{"formula": "TaRh2", "sg": "No. 65", "case": "ε_biax = -1.6% in the (001) plane", "xc": "HSEsol+SOC", "computed band gap [eV]": 0.0}
{"formula": "Li4Ag4Se3S", "sg": "No. 8", "xc": "HSE", "computed band gap [eV]": 1.6}
{"formula": "Li2InGaO4", "sg": "No. 82", "case": "under 3 GPa", "xc": "HSE", "computed band gap [eV]": 4.0}
{"formula": "SrAl4O7", "sg": "No. 15", "case": "uniaxial strain ∥ [010]: +2%", "xc": "DD-r²SCANH", "computed band gap [eV]": 7.6, "experiment": "SrAl4O7 (C2/c): optical gap = 5.11 eV (powder, doped with 15% Dy3+, combustion synthesis, UV absorption)"}
{"formula": "Ti4MoWAl6", "sg": "No. 12", "xc": "HSE12s+SOC", "computed band gap [eV]": 0.0}
{"formula": "SrMg2InSn", "sg": "No. 107", "case": "sheared by +1.8% between the [110] and [001] axes", "xc": "WC", "computed band gap [eV]": 0.0}
{"formula": "Mg2In", "sg": "No. 189", "xc": "HSE", "computed band gap [eV]": 0.0, "experiment": "band gap = 0 eV (a metal, no gap)"}
{"formula": "MgHg3SeTe3", "sg": "No. 160", "case": "ε_biax = -1.6% in the (0001) plane", "xc": "HSE", "computed band gap [eV]": 0.2}
{"formula": "CdHgZn2Te2Se2", "sg": "No. 8", "xc": "DD-RSH-CAM", "computed band gap [eV]": 1.3}
{"formula": "Lu3SeP2", "sg": "No. 71", "xc": "HSE", "computed band gap [eV]": 0.0}
{"formula": "BSeCl", "sg": "Amm2", "case": "+2% uniaxial strain along [010]", "xc": "HSE06+D3", "computed band gap [eV]": 3.0}
{"formula": "full-Heusler NbFe2Al", "sg": "No. 225", "case": "ε_biax = +2% in the (110) plane", "xc": "LDA", "computed band gap [eV]": 0.0}